Pt$_3$Ni$_3$Pb$_2$ (#115); vdW-DF-C09 (remark: doubtful); density of states within about 0.2 eV of the Fermi level: 0.386 states/eV per atom
CdZn$_3$S$_4$ (#156), +3% biaxial strain in the (0001) plane; Stillinger-Weber (force field); energy relative to the unstrained cell: 17.25 meV/atom; mean in-plane stress, positive in tension: 4.395 GPa
Sr$_2$LaBiO$_6$ (#123); GGA-PBEsol (remark: doubtful); density of states within about 0.2 eV of the Fermi level: 0.245 states/eV per atom
Sn$_3$Ge (#12), -1.5% uniaxial strain along [100]; GGA-PBEsol; density of states within about 0.2 eV of the Fermi level: 0.445 states/eV per atom; energy relative to the unstrained cell: 1.465 meV/atom; uniaxial stress, positive in tension: -1.127 GPa